{"formula": "amorphous InGaZnO4 with a low mass density of 4.75 g cm⁻³", "case": "Zn atom (neighbours O at 1.85, 1.86 and 2.00 Å; nearest metal Ga at 3.13 Å; 4.3 Å from the defect) at interstitial H (charge 0; as H on metal; nearest metals In at 1.8 Å, Ga at 3.0 Å, Ga at 3.6 Å, Zn at 3.6 Å and Zn at 4.3 Å)", "xc": "LAK on r2SCAN geometries", "remark": "a learned potential made the glass; the structure isn't a minimum in HSE06; the isotropic part lacks core polarization; this form is never the stable one in HSE06", "isotropic ⁶⁷Zn hyperfine coupling [MHz]": -14.4, "principal ⁶⁷Zn hyperfine value (smallest in size) [MHz]": -10.7, "principal ⁶⁷Zn hyperfine value (middle in size) [MHz]": -13.3, "principal ⁶⁷Zn hyperfine value (largest in size) [MHz]": -19.3}